Formula & Functional & λ with SOC \\
\hline
Ti2InN MAX phase & linear response in PBEsol, with spin-orbit coupling & 0.40 \\